Relaxed structures from a DFT study of interstitial P in Bi3SbTe6 (R-3m)

They can include metastable forms and reference structures, such as a clean host or a free molecule. Learned potentials proposed many of the starting structures, and made any amorphous part.

A periodic cell (Bi18PSb6Te36, charge +3), relaxed in r2SCAN+rVV10 with forces of up to 0.11 eV/Å left:
61
Lattice="-4.3691 -2.5225 -10.4233 8.7383 5.045 -10.4233 0 -15.1351 0" pbc="T T T"
Sb 4.33 -7.6 -18.812
Bi 4.322 -0.035 -18.804
Te 4.454 -10.005 -17.198
Te 2.116 -13.908 -17.085
Te 2.221 -6.384 -17.042
Te 4.342 -2.506 -16.993
Te -0.026 -5 -14.332
Te 0.016 -12.679 -14.232
Te 2.206 -8.788 -14.155
Te 4.338 -5.153 -14.223
Te 2.126 -1.196 -14.241
Te 6.586 -1.242 -14.159
Te 4.345 -12.617 -14.14
Te 6.533 -8.912 -14.093
Bi -2.174 -11.335 -12.59
Bi -0.077 -7.477 -12.589
Bi 6.595 -3.873 -12.591
Bi 2.194 -3.756 -12.596
Sb 0.035 -15.109 -12.466
Bi 2.141 -11.356 -12.466
Bi -2.144 -3.709 -12.488
Bi 4.336 -0.019 -12.465
Sb 4.167 -7.502 -12.298
Bi 6.419 -11.422 -12.17
Te -2.195 -13.814 -10.491
Te 2.183 -6.314 -10.499
Te 0.032 -2.546 -10.499
Te -4.363 -17.641 -10.426
Te 2.164 -13.875 -10.416
Te 4.295 -10.053 -10.351
Te -0.047 -10.018 -10.426
Te -2.205 -6.285 -10.44
Te 6.548 -6.313 -10.435
Te 4.397 -2.587 -10.425
Te 6.527 1.193 -10.368
Bi -2.168 -16.382 -8.65
Bi -0.043 -12.385 -8.508
Bi 2.334 -1.415 -8.535
Sb 4.329 -12.634 -8.359
Bi -2.247 -8.775 -8.372
Bi 6.497 -8.84 -8.379
Sb -0.075 -5.054 -8.356
Bi 4.372 -5.114 -8.366
Bi 2.137 -8.785 -8.286
Bi 6.558 -1.319 -8.276
Te 0.068 -15.081 -6.766
Te -2.11 -3.752 -6.765
Te -2.265 -11.354 -6.704
Te 2.204 -11.369 -6.669
Te 2.119 -3.837 -6.698
Te 4.344 0.03 -6.676
Te 4.369 -7.583 -6.567
Te -0.057 -7.488 -6.614
P -1.59 -15.982 -5.13
Te 0.02 -10.115 -3.906
Te 2.264 -13.812 -3.783
Te 2.066 -6.26 -3.81
Te -0.123 -2.476 -3.684
Bi 0.098 -12.587 -2.039
Sb -0.049 -5.21 -1.896
Te -0.021 -7.535 -0.079

A periodic cell (Bi18PSb6Te36, charge +4, net moment 1 μB), relaxed in HSE06 with forces of up to 0.16 eV/Å left:
61
Lattice="-4.3691 -2.5225 -10.4233 8.7383 5.045 -10.4233 0 -15.1351 0" pbc="T T T"
Te 4.349 -5.074 -20.783
Sb 4.347 -7.37 -18.986
Bi 4.364 -0.113 -18.976
Te 4.375 -10.133 -17.165
Te 2.263 -6.313 -17.105
Te 2.273 1.313 -17.123
Te 4.327 -2.5 -17.045
P 4.389 2.534 -16.372
Te 0.003 -5.028 -14.261
Te 2.241 -8.806 -14.162
Te 6.526 -8.79 -14.168
Te 4.378 -5.122 -14.205
Te 6.601 -1.224 -14.162
Te -0.026 -12.676 -14.136
Te 2.116 -1.252 -14.135
Te 4.347 2.51 -13.926
Sb 4.441 -7.583 -12.558
Bi -2.218 -11.319 -12.513
Bi 0.011 -7.533 -12.523
Bi -2.106 -3.791 -12.469
Bi 2.195 -3.828 -12.513
Bi 6.589 -3.79 -12.523
Sb -0.043 -0.024 -12.521
Bi 1.971 -11.226 -12.329
Bi 4.37 -0.247 -12.329
Bi 6.723 3.883 -12.343
Te -2.189 -13.831 -10.43
Te -0.056 -10.051 -10.425
Te 4.357 -10.103 -10.429
Te -2.161 -6.325 -10.434
Te 2.149 -6.308 -10.36
Te 6.549 -6.276 -10.433
Te 4.374 -2.59 -10.425
Te 0.035 -2.547 -10.43
Te 6.537 1.259 -10.429
Te 2.216 1.28 -10.337
Bi 6.453 -8.776 -8.553
Sb 0.159 -5.162 -8.564
Bi -2.053 -1.185 -8.522
Sb 4.18 2.414 -8.55
Bi -0.058 -12.588 -8.325
Bi 2.171 -8.89 -8.325
Bi -2.229 -8.771 -8.267
Bi 4.396 -5.111 -8.267
Bi 2.176 -1.323 -8.325
Bi 6.493 -1.241 -8.326
Te -2.292 -11.361 -6.686
Te 2.228 -11.434 -6.678
Te 0.032 -7.495 -6.682
Te 2.121 -3.871 -6.685
Te -2.219 -3.756 -6.743
Te 4.318 0.08 -6.678
Te 4.367 -7.614 -6.621
Te -0.002 0 -6.642
Te 0.015 -10.095 -3.838
Te 2.121 -6.26 -3.783
Te 0.02 -2.564 -3.746
Te 2.261 1.305 -3.749
Sb 0.021 -4.974 -2.136
Bi 0.033 -12.54 -2.046
Te 0.016 0.01 -0.018

A periodic cell (Bi18PSb6Te36, charge +3), relaxed in HSE06 with forces of up to 0.10 eV/Å left:
61
Lattice="-4.3691 -2.5225 -10.4233 8.7383 5.045 -10.4233 0 -15.1351 0" pbc="T T T"
Te 4.368 2.52 -20.838
Bi 4.361 0.178 -18.973
Sb 4.37 -7.594 -18.802
Te 4.378 -2.521 -17.217
Te 4.373 -10.028 -17.078
Te 2.235 -6.382 -17.12
Te 2.147 1.191 -17.098
P 5.877 -3.557 -15.489
Te 0.031 -5.019 -14.26
Te 4.399 2.469 -14.276
Te -0.023 -12.689 -14.23
Te 2.317 -8.84 -14.18
Te 6.518 -8.869 -14.127
Te 4.393 -4.999 -14.107
Te 6.449 -1.476 -14.134
Te 2.076 -1.18 -14.148
Bi 2.215 -11.428 -12.59
Bi -2.15 -3.713 -12.585
Bi -2.157 -11.36 -12.502
Bi 0.112 -7.575 -12.53
Bi 2.037 -3.677 -12.452
Bi 6.605 3.671 -12.517
Sb -0.027 -15.088 -12.449
Bi 4.288 0.02 -12.441
Sb 4.444 -7.856 -12.292
Bi 6.612 -3.869 -12.147
Te -2.215 -6.308 -10.585
Te 0.045 -10.105 -10.487
Te 4.393 -10.107 -10.509
Te -0.021 -2.486 -10.473
Te 2.187 1.25 -10.457
Te -2.205 -13.864 -10.436
Te -4.351 -10.104 -10.42
Te 6.558 -6.411 -10.366
Te 2.194 -6.302 -10.445
Te 4.333 -2.521 -10.36
Te 6.567 1.217 -10.43
Bi -2.097 -8.849 -8.579
Bi 6.451 -1.402 -8.479
Bi 0.006 -12.654 -8.437
Bi 2.216 -8.828 -8.432
Bi 4.365 -5.128 -8.388
Sb 0.069 -5.008 -8.364
Bi 2.089 -1.253 -8.354
Bi -2.202 -16.349 -8.347
Bi 6.521 -8.85 -8.279
Sb 4.376 2.414 -8.3
Te -2.206 -11.328 -6.791
Te 0.017 -7.489 -6.802
Te 2.236 -11.394 -6.728
Te -2.13 -3.814 -6.742
Te 2.117 -3.832 -6.689
Te 4.351 0.019 -6.68
Te -0.022 -15.121 -6.603
Te 4.337 -7.585 -6.601
Te 2.247 -13.797 -3.814
Te 0.056 -2.625 -3.78
Te -0.073 -10.089 -3.717
Te 2.185 -6.268 -3.743
Bi 0.037 -12.579 -2.097
Sb 0.228 -4.969 -1.935

A periodic cell (Bi18PSb6Te36, charge +2, net moment 1 μB), relaxed in HSE06 with forces of up to 0.11 eV/Å left:
61
Lattice="-4.3691 -2.5225 -10.4233 8.7383 5.045 -10.4233 0 -15.1351 0" pbc="T T T"
Sb 4.411 -7.415 -18.886
Bi 4.356 -0.034 -18.786
Te 4.546 -9.982 -17.167
Te 2.282 -6.344 -17.076
Te 2.111 1.19 -17.08
Te 4.365 -2.517 -17.012
P 6.468 -10.642 -15.677
Te 0.021 -12.67 -14.182
Te 0.006 -5.038 -14.233
Te 2.156 -1.218 -14.195
Te 2.231 -8.777 -14.08
Te 4.37 -5.136 -14.144
Te 6.623 -1.24 -14.123
Te 4.355 2.505 -14.081
Te 6.431 -8.811 -13.997
Bi 2.129 -11.382 -12.455
Bi -2.164 -11.289 -12.528
Bi -0.036 -7.527 -12.477
Bi -2.154 -3.79 -12.464
Bi 2.222 -3.766 -12.543
Bi 6.578 -3.813 -12.457
Sb 0.063 -0.004 -12.475
Bi 4.371 -0.033 -12.415
Sb 4.173 -7.463 -12.256
Bi 6.498 3.712 -12.256
Te -2.163 -13.826 -10.495
Te 0.051 -2.541 -10.466
Te -4.349 -10.094 -10.383
Te -0.011 -10.053 -10.387
Te -2.188 -6.281 -10.403
Te 2.185 -6.304 -10.425
Te 6.583 -6.329 -10.393
Te 4.414 -2.576 -10.415
Te 6.554 1.226 -10.368
Te 2.199 1.257 -10.409
Te 8.736 5.041 -10.42
Te 4.344 -10.058 -10.297
Bi -2.118 -1.286 -8.658
Bi 0.047 -12.529 -8.381
Bi 6.42 -8.942 -8.418
Bi -2.191 -8.777 -8.357
Bi 2.261 -1.299 -8.427
Bi 2.135 -8.799 -8.283
Bi 4.409 -5.079 -8.346
Sb -0.024 -5.029 -8.306
Bi 6.56 -1.287 -8.299
Sb 4.348 2.471 -8.32
Te -2.221 -11.344 -6.702
Te 2.152 -3.813 -6.679
Te -2.084 -3.733 -6.747
Te -0.016 -0.015 -6.743
Te 2.233 -11.382 -6.631
Te 4.368 -7.591 -6.595
Te -0.023 -7.469 -6.597
Te 4.36 0.037 -6.64
Te 0.054 -10.079 -3.797
Te 2.121 -6.237 -3.779
Te 2.297 1.294 -3.733
Te -0.091 -2.595 -3.637
Bi 0.188 -12.539 -1.98
Sb 0.011 -5.039 -2.012

A periodic cell (Bi18PSb6Te36, charge +1), relaxed in HSE06 with forces of up to 0.12 eV/Å left:
61
Lattice="-4.3691 -2.5225 -10.4233 8.7383 5.045 -10.4233 0 -15.1351 0" pbc="T T T"
Sb 4.339 -7.414 -19.001
Bi 4.356 -0.061 -18.837
Te 4.336 -9.857 -17.257
Te 2.11 1.212 -17.18
Te 2.249 -6.363 -17.113
Te 4.324 -2.529 -17.009
Te 4.889 2.82 -15.618
Te 2.25 -8.853 -14.154
Te 0.001 -5.051 -14.228
Te 4.373 -5.122 -14.199
Te 6.567 -1.193 -14.154
Te -0.002 -12.687 -14.133
Te 6.501 -8.89 -14.088
Te 2.122 -1.229 -14.134
P 4.387 2.53 -13.288
Bi -2.207 -11.336 -12.491
Bi 0.015 -7.559 -12.491
Sb 4.411 -7.583 -12.531
Bi -2.15 -3.791 -12.467
Bi 2.189 -3.813 -12.49
Bi 6.571 -3.777 -12.491
Sb 0.014 0.005 -12.44
Bi 2.099 -11.346 -12.328
Bi 4.331 -0.081 -12.328
Bi 6.549 3.779 -12.206
Te -2.175 -6.326 -10.452
Te 6.543 -6.292 -10.452
Te -2.195 -13.849 -10.431
Te -0.061 -10.069 -10.381
Te 4.33 -10.063 -10.358
Te 2.202 -6.348 -10.446
Te 4.359 -2.591 -10.38
Te 0.017 -2.548 -10.43
Te 8.714 -2.49 -10.445
Te 2.13 1.228 -10.398
Te 6.56 1.209 -10.357
Te -4.302 -2.487 -10.324
Sb 0.119 -5.151 -8.577
Bi 6.494 -8.816 -8.411
Bi -2.118 -1.224 -8.445
Bi -0.034 -12.632 -8.324
Bi 2.159 -8.869 -8.303
Bi -2.234 -8.79 -8.331
Bi 4.38 -5.11 -8.333
Bi 2.153 -1.283 -8.324
Bi 6.509 -1.269 -8.304
Sb 4.344 2.506 -8.349
Te -1.998 -3.933 -6.834
Te -2.3 -11.361 -6.716
Te -0.015 -7.486 -6.687
Te 2.121 -3.883 -6.718
Te 2.22 -11.397 -6.636
Te 4.343 -7.601 -6.584
Te 0.019 0.01 -6.581
Te 4.353 0.052 -6.637
Te -0.001 -10.094 -3.805
Te 2.124 -6.27 -3.776
Te -0.08 -2.543 -3.665
Te 2.235 1.289 -3.73
Sb 0.012 -5.006 -2.109
Bi 0.014 -12.583 -2.042

A periodic cell (Bi18PSb6Te36, charge -1), relaxed in HSE06:
61
Lattice="-4.3691 -2.5225 -10.4233 8.7383 5.045 -10.4233 0 -15.1351 0" pbc="T T T"
Sb 4.385 -7.472 -18.869
Bi 4.495 0.115 -18.851
Te 4.468 -9.874 -17.204
P 3.396 1.92 -17.219
Te 2.258 -6.323 -17.103
Te 4.34 -2.401 -17.053
Te 1.273 -14.247 -16.65
Te 0.091 -5.061 -14.277
Te 2.321 -8.824 -14.177
Te 6.527 -8.801 -14.2
Te 4.398 -5.108 -14.175
Te 6.624 -1.164 -14.184
Te 4.407 -12.584 -14.077
Te 2.149 -1.274 -14.085
Te -0.058 -12.604 -14.012
Bi -2.095 -3.778 -12.558
Sb 4.44 -7.557 -12.503
Bi 0.048 -7.531 -12.5
Bi 6.603 -3.767 -12.485
Sb 0.004 -15.123 -12.445
Bi -2.198 -11.288 -12.391
Bi 2.26 -11.299 -12.372
Bi 2.239 -3.793 -12.432
Bi 4.436 0.03 -12.406
Bi 6.605 3.808 -12.42
Te -2.232 -13.857 -10.463
Te -2.079 -6.3 -10.548
Te 6.612 -6.23 -10.53
Te -0.002 -2.575 -10.468
Te -4.249 -2.468 -10.535
Te 2.088 1.203 -10.486
Te -0.018 -10.058 -10.384
Te 4.429 -10.104 -10.387
Te 2.272 -6.37 -10.447
Te 4.382 -2.548 -10.394
Te 8.706 -2.408 -10.427
Te 6.563 1.309 -10.393
Sb 0.095 -5.074 -8.452
Sb 4.217 2.433 -8.484
Bi -0.069 -12.61 -8.41
Bi 2.235 -8.829 -8.375
Bi 6.77 -8.804 -8.415
Bi -2.22 -8.742 -8.376
Bi 4.43 -5.128 -8.377
Bi 2.154 -1.328 -8.404
Bi -2.105 -1.229 -8.437
Bi 6.56 -1.222 -8.36
Te 2.125 -11.421 -6.751
Te -1.96 -3.831 -6.788
Te -2.259 -11.321 -6.714
Te 4.477 -7.649 -6.65
Te 0.028 -7.493 -6.688
Te 2.174 -3.87 -6.712
Te 4.274 -0.015 -6.74
Te 0.005 0.002 -6.641
Te 2.246 -13.831 -3.822
Te 0.033 -10.008 -3.834
Te 2.143 -6.256 -3.753
Te 0.018 -2.562 -3.778
Bi 0.04 -12.55 -2.13
Sb 0.047 -4.991 -2.089

A periodic cell (Bi18PSb6Te36, charge -3), relaxed in HSE06:
61
Lattice="-4.3691 -2.5225 -10.4233 8.7383 5.045 -10.4233 0 -15.1351 0" pbc="T T T"
Sb 4.338 -7.353 -19.008
Bi 2.437 -11.488 -18.491
Bi 4.376 0.291 -18.494
Te 4.363 -9.469 -17.187
Te 2.272 -6.265 -17.177
Te 1.666 0.959 -17.086
P 4.444 2.566 -17.093
Te 4.334 -2.445 -16.968
Te 6.558 -8.83 -14.221
Te 0.067 -5.07 -14.249
Te -0.018 -12.669 -14.111
Te 2.241 -8.847 -14.091
Te 4.387 -5.154 -14.139
Te 2.13 -1.245 -14.117
Te 6.564 -1.199 -14.091
Te 4.262 2.46 -13.997
Sb 4.418 -7.601 -12.489
Bi -2.166 -3.764 -12.539
Sb -0.017 -0.012 -12.495
Bi -2.186 -11.382 -12.422
Bi -0.033 -7.521 -12.439
Bi 2.153 -3.764 -12.423
Bi 6.578 -3.834 -12.44
Bi 6.591 3.807 -12.447
Bi 2.221 -11.327 -12.291
Bi 4.405 0.018 -12.293
Te -2.239 -13.861 -10.484
Te 2.368 -6.421 -10.523
Te 6.634 -6.338 -10.484
Te -2.172 -6.22 -10.485
Te -0.016 -2.576 -10.483
Te 2.008 1.16 -10.464
Te 4.428 -10.139 -10.39
Te 6.54 1.335 -10.39
Te -0.06 -10.055 -10.348
Te 4.369 -2.592 -10.346
Sb 0.166 -5.173 -8.587
Sb 4.185 -12.717 -8.46
Bi -0.139 -12.667 -8.378
Bi -2.227 -8.698 -8.386
Bi 4.463 -5.145 -8.388
Bi 2.066 -1.355 -8.375
Bi 2.273 -8.899 -8.348
Bi 6.54 -1.151 -8.348
Bi -2.412 -1.394 -8.156
Te -2.298 -11.269 -6.76
Te 0.079 -7.506 -6.756
Te -1.653 -4.101 -6.762
Te 2.202 -3.928 -6.762
Te 2.118 -11.439 -6.699
Te 4.264 -0.011 -6.703
Te -0.065 -15.169 -6.564
Te 4.414 -7.628 -6.544
Te 2.227 -13.843 -3.844
Te 0.018 -10.025 -3.825
Te -0.002 -2.52 -3.794
Te 2.102 -6.232 -3.718
Bi 0.022 -12.606 -2.113
Sb -0.004 -4.991 -2.066
Te 0.035 0.022 -0.173
Te -0.009 -7.35 -0.099

A periodic cell (Bi18PSb6Te36, charge +5), relaxed in HSE06 with forces of up to 0.21 eV/Å left:
61
Lattice="-4.3691 -2.5225 -10.4233 8.7383 5.045 -10.4233 0 -15.1351 0" pbc="T T T"
Te 4.352 -5.082 -20.755
Sb 4.347 -7.331 -18.989
Bi 4.361 -0.142 -19.023
Te 2.33 -13.788 -17.101
Te 4.367 -10.22 -17.124
Te 2.265 -6.294 -17.09
Te 4.331 -2.493 -17.052
P 4.388 2.533 -16.392
Te -0.002 -5.03 -14.26
Te 2.239 -8.796 -14.157
Te 6.528 -8.782 -14.174
Te 4.378 -5.117 -14.207
Te 6.61 -1.232 -14.157
Te -0.031 -12.675 -14.136
Te 2.111 -1.257 -14.134
Te 4.348 2.51 -13.967
Sb 4.453 -7.589 -12.569
Sb -0.063 -15.168 -12.544
Bi -2.218 -11.313 -12.526
Bi 0.011 -7.538 -12.529
Bi -2.113 -3.795 -12.468
Bi 2.201 -3.833 -12.527
Bi 6.584 -3.788 -12.528
Bi 6.736 3.889 -12.354
Bi 1.958 -11.222 -12.333
Bi 4.368 -0.261 -12.334
Te -2.189 -13.831 -10.407
Te -0.05 -10.054 -10.43
Te 4.357 -10.104 -10.435
Te -2.156 -6.328 -10.417
Te 6.548 -6.27 -10.417
Te 4.374 -2.582 -10.431
Te 0.034 -2.547 -10.407
Te 6.535 1.259 -10.436
Te 2.144 -6.302 -10.333
Te 2.214 1.279 -10.33
Bi 6.426 -8.763 -8.6
Sb 0.194 -5.183 -8.566
Bi -2.021 -1.166 -8.574
Sb 4.145 2.393 -8.562
Bi -0.057 -12.576 -8.315
Bi 2.171 -8.899 -8.315
Bi 2.188 -1.327 -8.315
Bi 6.484 -1.235 -8.315
Bi -2.215 -8.767 -8.248
Bi 4.405 -5.102 -8.248
Te -2.287 -11.352 -6.673
Te 2.227 -11.437 -6.667
Te 0.048 -7.504 -6.667
Te 2.129 -3.868 -6.673
Te -2.295 -3.719 -6.704
Te -0.001 -0.001 -6.658
Te 4.314 0.082 -6.665
Te 4.376 -7.615 -6.628
Te 0.009 -10.097 -3.836
Te 2.124 -6.263 -3.784
Te 0.028 -2.567 -3.753
Te 2.247 1.296 -3.757
Sb 0.022 -4.96 -2.146
Bi 0.027 -12.544 -2.045
Te 0.009 0.006 -0.029

A periodic cell (Bi18PSb6Te36, charge -2, net moment 1 μB), relaxed in HSE06:
61
Lattice="-4.3691 -2.5225 -10.4233 8.7383 5.045 -10.4233 0 -15.1351 0" pbc="T T T"
Sb 4.376 -7.383 -18.941
Bi 4.386 0.193 -18.621
Te 4.367 -9.576 -17.153
Te 2.273 -6.28 -17.151
P 4.234 2.446 -17.17
Te 1.701 0.98 -17.071
Te 4.348 -2.451 -16.99
Te 6.54 -8.815 -14.214
Te 0.065 -5.065 -14.238
Te -0.013 -12.673 -14.113
Te 2.246 -8.823 -14.109
Te 4.379 -5.127 -14.132
Te 2.128 -1.239 -14.116
Te 6.588 -1.206 -14.111
Te 4.327 2.497 -14.025
Sb 4.409 -7.578 -12.486
Bi -2.16 -3.77 -12.533
Sb -0.012 -0.008 -12.485
Bi -2.184 -11.378 -12.414
Bi -0.014 -7.523 -12.432
Bi 2.16 -3.766 -12.414
Bi 6.586 -3.816 -12.433
Bi 6.592 3.807 -12.447
Bi 2.221 -11.324 -12.333
Bi 4.41 0.017 -12.332
Te 2.334 -6.394 -10.493
Te 6.632 -6.32 -10.466
Te -2.156 -6.229 -10.466
Te 2.045 1.181 -10.459
Te -2.233 -13.887 -10.445
Te -0.041 -10.068 -10.354
Te 4.417 -10.126 -10.398
Te -0.038 -2.556 -10.445
Te 4.367 -2.569 -10.351
Te 6.547 1.32 -10.398
Sb 0.161 -5.127 -8.517
Sb 4.205 2.429 -8.499
Bi -0.121 -12.663 -8.362
Bi 2.256 -8.883 -8.352
Bi -2.213 -8.716 -8.375
Bi 4.454 -5.125 -8.376
Bi 2.078 -1.341 -8.36
Bi 6.544 -1.174 -8.352
Bi 6.728 -8.91 -8.197
Bi -2.418 -1.397 -8.221
Te 2.151 -11.44 -6.714
Te -2.27 -11.284 -6.723
Te 0.067 -7.5 -6.729
Te -1.743 -4.044 -6.725
Te 2.203 -3.895 -6.723
Te 4.28 0.018 -6.715
Te -0.081 -15.178 -6.589
Te 4.418 -7.616 -6.566
Te 2.235 -13.84 -3.827
Te 0.019 -10.028 -3.813
Te 0.002 -2.542 -3.79
Te 2.121 -6.254 -3.711
Bi 0.021 -12.598 -2.107
Sb 0.013 -5.008 -2.063
Te 0.046 0.028 -0.159
Te -0.002 -7.393 -0.069

A periodic cell (Bi18PSb6Te36, net moment 1 μB), relaxed in HSE06:
61
Lattice="-4.3691 -2.5225 -10.4233 8.7383 5.045 -10.4233 0 -15.1351 0" pbc="T T T"
Sb 4.337 -7.467 -18.969
Bi 4.371 -0.048 -18.84
Te 4.39 -9.834 -17.264
Te 2.086 1.201 -17.183
Te 2.239 -6.373 -17.106
Te 4.322 -2.514 -17.014
Te 4.69 2.706 -15.541
Te 0.017 -5.058 -14.238
Te 4.385 -5.131 -14.204
Te 0.019 -12.688 -14.133
Te 2.273 -8.879 -14.149
Te 6.506 -8.872 -14.123
Te 2.13 -1.211 -14.133
Te 6.556 -1.163 -14.149
P 4.36 2.514 -13.182
Bi -2.206 -11.324 -12.486
Bi 0.04 -7.564 -12.499
Sb 4.396 -7.575 -12.504
Bi -2.165 -3.791 -12.494
Bi 2.2 -3.82 -12.486
Bi 6.578 -3.754 -12.5
Sb 0.013 0.005 -12.438
Bi 2.099 -11.359 -12.293
Bi 4.321 -0.075 -12.293
Bi 6.579 3.796 -12.24
Te 2.243 -6.361 -10.498
Te -2.172 -6.312 -10.463
Te 6.557 -6.296 -10.463
Te -2.197 -13.838 -10.442
Te 4.356 -10.064 -10.351
Te 0.027 -2.555 -10.443
Te -4.284 -2.476 -10.351
Te 2.097 1.208 -10.388
Te 6.571 1.234 -10.351
Te -0.089 -10.057 -10.349
Te 4.355 -2.62 -10.349
Sb 0.074 -5.127 -8.545
Bi 6.516 -8.807 -8.416
Bi -2.104 -1.217 -8.442
Sb 4.343 2.504 -8.364
Bi -0.045 -12.625 -8.328
Bi 2.151 -8.855 -8.314
Bi -2.239 -8.806 -8.349
Bi 4.364 -5.107 -8.348
Bi 2.153 -1.297 -8.329
Bi 6.517 -1.281 -8.314
Te -1.951 -3.896 -6.841
Te -2.303 -11.364 -6.7
Te -0.029 -7.49 -6.683
Te 2.116 -3.883 -6.7
Te 2.222 -11.386 -6.647
Te 4.355 -7.616 -6.59
Te 0.019 0.008 -6.57
Te 4.361 0.046 -6.647
Te 0 -10.073 -3.814
Te 2.119 -6.254 -3.78
Te 2.244 1.293 -3.755
Te -0.06 -2.546 -3.7
Bi 0.007 -12.596 -2.07
Sb 0.009 -5.021 -2.081
Te -0.016 -7.493 -0.075

A periodic cell (Bi18PSb6Te36, charge +1, net moment 2 μB), relaxed in HSE06:
61
Lattice="-4.3691 -2.5225 -10.4233 8.7383 5.045 -10.4233 0 -15.1351 0" pbc="T T T"
Sb 4.357 -7.47 -18.929
Bi 4.37 -0.061 -18.85
Te 4.408 -9.879 -17.245
Te 2.035 1.169 -17.229
Te 2.247 -6.355 -17.11
Te 4.326 -2.504 -17.01
Te 4.393 2.536 -15.56
Te 4.387 -5.122 -14.181
Te 0.022 -5.046 -14.239
Te 0.021 -12.671 -14.115
Te 2.261 -8.856 -14.131
Te 6.521 -8.84 -14.145
Te 2.148 -1.216 -14.115
Te 6.57 -1.183 -14.132
P 4.365 2.516 -13.198
Bi -2.209 -11.325 -12.473
Sb 4.402 -7.566 -12.491
Bi 0.039 -7.542 -12.491
Bi -2.134 -3.788 -12.484
Bi 2.198 -3.822 -12.473
Bi 6.598 -3.766 -12.491
Sb 0.006 0.001 -12.453
Bi 2.088 -11.319 -12.287
Bi 4.352 -0.105 -12.286
Bi 6.646 3.835 -12.308
Te 2.239 -6.349 -10.471
Te -2.195 -13.844 -10.446
Te 4.377 -10.075 -10.37
Te -0.078 -10.048 -10.355
Te -2.169 -6.304 -10.443
Te 6.564 -6.299 -10.442
Te 0.021 -2.551 -10.445
Te 4.369 -2.615 -10.354
Te -4.306 -2.488 -10.379
Te 2.111 1.216 -10.387
Te 6.573 1.256 -10.37
Sb 0.08 -5.108 -8.503
Bi 6.503 -8.803 -8.426
Bi -2.097 -1.212 -8.43
Sb 4.284 2.472 -8.447
Bi -0.059 -12.625 -8.334
Bi -2.247 -8.787 -8.329
Bi 2.173 -8.849 -8.33
Bi 4.375 -5.123 -8.33
Bi 2.147 -1.31 -8.333
Bi 6.535 -1.266 -8.33
Te -1.982 -3.857 -6.822
Te -2.285 -11.357 -6.687
Te 2.217 -11.401 -6.685
Te -0.008 -7.493 -6.685
Te 2.133 -3.871 -6.685
Te 4.348 0.051 -6.686
Te 4.366 -7.613 -6.587
Te 0.01 0.004 -6.582
Te 0.015 -10.075 -3.815
Te 2.131 -6.257 -3.755
Te -0.024 -2.549 -3.723
Te 2.249 1.296 -3.745
Bi 0.024 -12.571 -2.06
Sb 0.021 -5.02 -2.067
Te -0.006 -7.501 -0.048

A periodic cell (Bi18PSb6Te36, charge +4, net moment 1 μB), relaxed in DD-RSH-CAM:
61
Lattice="-4.3691 -2.5225 -10.4233 8.7383 5.045 -10.4233 0 -15.1351 0" pbc="T T T"
Te 4.349 -5.055 -20.793
Sb 4.35 -7.383 -18.978
Bi 4.364 -0.111 -18.962
Te 4.377 -10.111 -17.161
Te 2.261 -6.319 -17.079
Te 2.255 1.302 -17.118
Te 4.322 -2.495 -17.011
P 4.39 2.535 -16.368
Te 0.004 -5.029 -14.296
Te -0.028 -12.674 -14.153
Te 2.241 -8.817 -14.183
Te 6.535 -8.798 -14.194
Te 4.382 -5.116 -14.233
Te 2.118 -1.254 -14.153
Te 6.591 -1.218 -14.183
Te 4.342 2.507 -13.908
Sb 4.44 -7.582 -12.565
Bi -2.224 -11.315 -12.52
Bi 0.018 -7.532 -12.534
Bi -2.108 -3.789 -12.487
Bi 2.196 -3.835 -12.521
Bi 6.593 -3.785 -12.534
Sb -0.047 -0.026 -12.524
Bi 6.721 3.881 -12.353
Bi 1.972 -11.233 -12.326
Bi 4.364 -0.243 -12.325
Te -2.187 -13.826 -10.433
Te 4.353 -10.098 -10.429
Te -0.068 -10.043 -10.415
Te -2.159 -6.328 -10.436
Te 2.165 -6.318 -10.37
Te 6.547 -6.272 -10.435
Te 4.375 -2.604 -10.414
Te -4.345 -2.508 -10.437
Te 0.039 -2.547 -10.433
Te 6.538 1.251 -10.43
Te 2.198 1.27 -10.344
Sb 0.15 -5.154 -8.556
Bi -2.054 -16.319 -8.512
Bi 6.454 -8.777 -8.538
Sb 4.195 2.423 -8.547
Bi -0.052 -12.591 -8.317
Bi 2.17 -8.88 -8.315
Bi -2.239 -8.774 -8.258
Bi 4.389 -5.118 -8.257
Bi 2.176 -1.316 -8.317
Bi 6.501 -1.247 -8.316
Te -2.289 -11.366 -6.661
Te 2.235 -11.43 -6.658
Te 0.026 -7.494 -6.656
Te 2.118 -3.865 -6.66
Te -2.199 -3.765 -6.74
Te 4.326 0.084 -6.658
Te 4.369 -7.619 -6.587
Te -0.001 0.001 -6.61
Te 0.017 -10.095 -3.873
Te 2.129 -6.26 -3.81
Te 0.017 -2.553 -3.772
Te 2.25 1.3 -3.781
Bi 0.033 -12.542 -2.063
Sb 0.022 -4.975 -2.144
